DFT results

crystal	space group	case	method	remark	result
hydroxylated (0001) surface of wurtzite ZnO with 5.6 bridging OH groups per nm²	-	Cl atom (bonded to Zn of the surface) of reacted SiMe3Cl (split into C3H9Si (on O) and Cl (on Zn)), coverage 0.92 per nm²	r2SCAN on r2SCAN+rVV10 geometries	the slab has an unscreened polarization field; other products may be lower	ground-state q_Bader(Cl) -0.69 e; Bader atomic charge q(Cl) in the core-hole final state, hole charge counted 0.01 e; increase in the adsorbate's Bader electron population with the core hole (an overestimate of the charge transfer) 0.26
pristine W(110)	-	Cl atom (bonded to 3 W of the surface) of reacted SiHCl3 (split into Cl2HSi (on W) and Cl (on W)), coverage 0.88 per nm²	r2SCAN on r2SCAN+rVV10 geometries	other products may be lower	ground-state q_Bader(Cl) -0.62 e; Bader atomic charge q(Cl) in the core-hole final state, hole charge counted -0.12 e; increase in the adsorbate's Bader electron population with the core hole (an overestimate of the charge transfer) 0.55
pristine Ir(111)	-	Cl atom (bonded to Si) of intact adsorbed SiCl4, coverage 0.98 per nm²	r2SCAN on r2SCAN+rVV10 geometries	at best metastable, as a reacted form is lower	ground-state q_Bader(Cl) -0.71 e
Ru(0001) surface with a 1/4 ML p(2×2) oxygen adlayer in hcp hollow sites	-	Cl atom (in C3H7ClSi; bonded to Si, and to Ru of the surface) of reacted Si(nPr)Cl3 (split into C3H7ClSi (on O and Ru) and 2 × Cl (on Ru)), coverage 0.99 per nm²	r2SCAN on r2SCAN+rVV10 geometries	other products may be lower	ground-state q_Bader(Cl) -0.66 e; Bader atomic charge q(Cl) in the core-hole final state, hole charge counted -0.06 e; increase in the adsorbate's Bader electron population with the core hole (an overestimate of the charge transfer) 0.65
RuSi	Pm-3m, #221	interstitial chlorine diffusion, at the highest saddle for diffusion in three dimensions, Cl next to 4 Si and 2 Ru	DFT (r2SCAN)	-	q_Bader(Cl) -1.11 e; Bader atomic volume of chlorine 12.9 Å^3
pristine Mo(110)	-	Cl atom (bonded to 3 Mo of the surface) of reacted HCl (split into Cl (on Mo) and H (on Mo)), coverage 0.89 per nm²	r2SCAN on r2SCAN+rVV10 geometries	other products may be lower	ground-state q_Bader(Cl) -0.64 e; Bader atomic charge q(Cl) in the core-hole final state, hole charge counted -0.12 e; increase in the adsorbate's Bader electron population with the core hole (an overestimate of the charge transfer) 0.48
aminated monoclinic HfO2(001) slab with 3.8 NH2 and 3.8 OH per nm², both in bridge sites	-	Cl atom (bonded to Hf of the surface; accepting an H bond from N, accepting an H bond from O) of reacted SiMe3Cl (split into C3H9Si (on N) and Cl (on Hf)), coverage 0.95 per nm²	r2SCAN on r2SCAN+rVV10 geometries	the surface is metastable, as it has a lower form; other products may be lower	ground-state q_Bader(Cl) -0.74 e; Bader atomic charge q(Cl) in the core-hole final state, hole charge counted 0.03 e; increase in the adsorbate's Bader electron population with the core hole (an overestimate of the charge transfer) 0.20
Si(100)-(2×1):Cl with Cl–Si–Si–Cl dimers	-	Cl atom (in Cl2MoO2; bonded to Mo; one of 2 alike) of reacted MoO2Cl2 (turned into Cl3MoO2 (with Cl from the slab, on Si)), coverage 0.85 per nm²	r2SCAN on r2SCAN+rVV10 geometries	other products may be lower; less sure, as electrons probably drifted into a level that the hole pulls down	Bader atomic charge q(Cl) in the core-hole final state, hole charge counted 0.10 e; increase in the adsorbate's Bader electron population with the core hole (an overestimate of the charge transfer) 0.48
bare Rh(111)	-	Cl atom (bonded to Nb) of intact adsorbed NbCl5, coverage 1.01 per nm²	r2SCAN on r2SCAN+rVV10 geometries	at best metastable, as a reacted form is lower; a charge-transfer final state, so the main line may lie higher	Bader atomic charge q(Cl) in the core-hole final state, hole charge counted 0.02 e; increase in the adsorbate's Bader electron population with the core hole (an overestimate of the charge transfer) 0.86
bare NiSi(010), in the setting Pnma, whose b is the shortest axis	-	Cl atom (bonded to Mo) of intact adsorbed MoOCl4, coverage 0.89 per nm²	r2SCAN on r2SCAN+rVV10 geometries	the thin slab distorts; the surface is metastable, as it has a lower form; at best metastable, as a reacted form is lower	ground-state q_Bader(Cl) -0.49 e
pristine NiAl (110) facet	-	Cl atom (bonded to Al of the surface; one of 4 alike) of intact adsorbed SnCl4, coverage 1.08 per nm²	r2SCAN on r2SCAN+rVV10 geometries	partly dissociated, with a bond stretched by over 18%; at best metastable, as a reacted form is lower	ground-state q_Bader(Cl) -0.77 e; Bader atomic charge q(Cl) in the core-hole final state, hole charge counted -0.10 e; increase in the adsorbate's Bader electron population with the core hole (an overestimate of the charge transfer) 0.49
pristine am-InGaZnO4 surface	-	Cl atom (bonded to Cl, and to O of the surface) of intact adsorbed Cl2, coverage 0.86 per nm²	r2SCAN on r2SCAN+rVV10 geometries	one small patch, and a learned potential made the glass; partly dissociated, with a bond stretched by over 18%; at best metastable, as a reacted form is lower; less sure, as electrons probably drifted into a level that the hole pulls down	Bader atomic charge q(Cl) in the core-hole final state, hole charge counted 0.35 e; increase in the adsorbate's Bader electron population with the core hole (an overestimate of the charge transfer) 0.50
pristine Cu(111)	-	Cl atom (bonded to Hf, and to Cu of the surface; one of 3 alike) of intact adsorbed HfCl4, coverage 1.14 per nm²	r2SCAN on r2SCAN+rVV10 geometries	-	ground-state q_Bader(Cl) -0.61 e; Bader atomic charge q(Cl) in the core-hole final state, hole charge counted -0.03 e; increase in the adsorbate's Bader electron population with the core hole (an overestimate of the charge transfer) 0.57
amorphous Al2O3 with 7.2 OH per nm²	-	Cl atom (bonded to Zr; one of 3 alike) of intact adsorbed ZrCl4, coverage 0.90 per nm²	r2SCAN on r2SCAN+rVV10 geometries	one small patch, and a learned potential made the glass; the surface is metastable, as it has a lower form; a bond of the surface opens	ground-state q_Bader(Cl) -0.60 e; Bader atomic charge q(Cl) in the core-hole final state, hole charge counted 0.08 e; increase in the adsorbate's Bader electron population with the core hole (an overestimate of the charge transfer) 0.19; initial-state Cl 2p3/2 CLS range over like atoms (max − min) 0.50 eV
hydroxylated MgO(111), with 13.1 bridging OH per nm²	-	Cl atom (in Cl3Hf; bonded to Hf; accepting an H bond from O; one of 3 alike) of the adsorbed product of the step O-H* + HfCl4 → O-HfCl3* + HCl, coverage 1.09 per nm²	r2SCAN on r2SCAN+rVV10 geometries	the product may have lower forms	ground-state q_Bader(Cl) -0.68 e; Bader atomic charge q(Cl) in the core-hole final state, hole charge counted 0.07 e; increase in the adsorbate's Bader electron population with the core hole (an overestimate of the charge transfer) 0.19; initial-state Cl 2p3/2 CLS range over like atoms (max − min) 0.35 eV
β-Si3N4 (0001) facet functionalized with NH2 at 6.0/nm² and NH at 6.0/nm²	-	Cl atom (in Cl2H2HfN; bonded to Hf; accepting an H bond from N; one of 2 alike) of the adsorbed product of the step N-HfCl3* + NH3 → N-HfCl2(NH2)* + HCl (earlier: HfCl4 binds at N-H and loses Cl as HCl), coverage 0.67 per nm²	r2SCAN on r2SCAN+rVV10 geometries	the product may have lower forms	ground-state q_Bader(Cl) -0.74 e; Bader atomic charge q(Cl) in the core-hole final state, hole charge counted 0.03 e; increase in the adsorbate's Bader electron population with the core hole (an overestimate of the charge transfer) 0.23; initial-state Cl 2p3/2 CLS range over like atoms (max − min) 0.25 eV
bare TiSi2 (001) substrate (C54 phase)	-	Cl atom (bonded to Ti of the surface) of reacted SiHCl3 (split into Cl2HSi (on Si and Ti) and Cl (on Ti)), coverage 0.64 per nm²	r2SCAN on r2SCAN+rVV10 geometries	the thin slab distorts; the surface is metastable, as it has a lower form; other products may be lower	ground-state q_Bader(Cl) -0.66 e; Bader atomic charge q(Cl) in the core-hole final state, hole charge counted -0.03 e; increase in the adsorbate's Bader electron population with the core hole (an overestimate of the charge transfer) 0.45
pristine Al(111)	-	Cl atom (bonded to Al of the surface) of adsorbed atomic Cl, coverage 0.91 per nm²	r2SCAN on r2SCAN+rVV10 geometries	-	ground-state q_Bader(Cl) -0.83 e; Bader atomic charge q(Cl) in the core-hole final state, hole charge counted -0.10 e; increase in the adsorbate's Bader electron population with the core hole (an overestimate of the charge transfer) 0.27
bare Co(0001)	-	Cl atom (in Cl3MoO; bonded to Mo, and to Co of the surface; one of 2 alike) of the adsorbed product of the step MoOCl4 → MoOCl3* + Cl*, coverage 1.19 per nm²	r2SCAN on r2SCAN+rVV10 geometries	the product may have lower forms	ground-state q_Bader(Cl) -0.56 e; Bader atomic charge q(Cl) in the core-hole final state, hole charge counted -0.02 e; increase in the adsorbate's Bader electron population with the core hole (an overestimate of the charge transfer) 0.72
AlN(10-10), with one NH2 on each top Al and one H on each top N	-	Cl atom (in AlCl2; bonded to Al; accepting 3 H bonds from N; one of 2 alike) of the adsorbed product of the step N-H* + AlCl3 → N-AlCl2* + HCl, coverage 1.08 per nm²	r2SCAN on r2SCAN+rVV10 geometries	the product may have lower forms	ground-state q_Bader(Cl) -0.81 e; Bader atomic charge q(Cl) in the core-hole final state, hole charge counted -0.01 e; increase in the adsorbate's Bader electron population with the core hole (an overestimate of the charge transfer) 0.18
H-terminated Si0.5Ge0.5(100)-(2×1) (one H per dimer atom)	-	Cl atom (in Cl3Ge; bonded to Ge; one of 3 alike) of reacted GeCl4 (split into Cl3Ge (on Ge) and Cl (on Si)), coverage 0.82 per nm²	r2SCAN on r2SCAN+rVV10 geometries	one random arrangement of the alloy; other products may be lower	ground-state q_Bader(Cl) -0.52 e; Bader atomic charge q(Cl) in the core-hole final state, hole charge counted 0.11 e; increase in the adsorbate's Bader electron population with the core hole (an overestimate of the charge transfer) 0.33; initial-state Cl 2p3/2 CLS range over like atoms (max − min) 0.11 eV
(101) surface of α-cristobalite SiO2 with a single-silanol density of 4.9 nm⁻²	-	Cl atom (in Cl3MoO; bonded to Mo; one of 3 alike) of the adsorbed product of the step O-H* + MoOCl4 → O-MoOCl3* + HCl, coverage 0.61 per nm²	r2SCAN on r2SCAN+rVV10 geometries	the product may have lower forms; less sure, as electrons probably drifted into a level that the hole pulls down	Bader atomic charge q(Cl) in the core-hole final state, hole charge counted 0.10 e; increase in the adsorbate's Bader electron population with the core hole (an overestimate of the charge transfer) 0.22
pristine RuAl (110) facet	-	Cl atom (bonded to Ta, and to Ru of the surface; one of 4 alike) of intact adsorbed TaCl5, coverage 1.00 per nm²	r2SCAN on r2SCAN+rVV10 geometries	at best metastable, as a reacted form is lower	ground-state q_Bader(Cl) -0.53 e; Bader atomic charge q(Cl) in the core-hole final state, hole charge counted -0.03 e; increase in the adsorbate's Bader electron population with the core hole (an overestimate of the charge transfer) 0.71
pristine TiN (100) facet	-	Cl atom (bonded to Si) of intact adsorbed Si2Cl6, coverage 0.86 per nm²	r2SCAN on r2SCAN+rVV10 geometries	partly dissociated, with a bond stretched by over 18%; a charge-transfer final state, so the main line may lie higher	Bader atomic charge q(Cl) in the core-hole final state, hole charge counted -0.05 e; increase in the adsorbate's Bader electron population with the core hole (an overestimate of the charge transfer) 0.64